First-principles data

Within optB88-vdW//rev-vdW-DF2, cleavage of hydrogen from surface-bound CH2, with CH and H both staying adsorbed, on Mo3Si(110) terminated by silicon (remark: not checked against measurements) is found to have a reaction energy with each species adsorbed separately of 0.41 eV.
Within r2SCAN with semicore states, an In atom (bonded to 6 O at 2.14 to 2.32 Å) in amorphous In-Ga-Zn oxide (In:Ga:Zn = 3:1:2) (defect-free, quenched sample 6) (remark: such values missed their lab check, which had only other elements; a learned potential made the glass) is found to have a ¹¹⁵In NQCC (C_Q) of -139 MHz.